Calculated properties

- RhPt (space group I41/amd), (110) surface, 8.2 Å film: PET-OMat-S (machine-learned potential) γ_surf 2.22 J/m2
- MgSc2CSb (space group P2/m), Si_C, 1 in 6: PET-OMAD-S (machine-learned potential) substitution energy E_sub 1.97 eV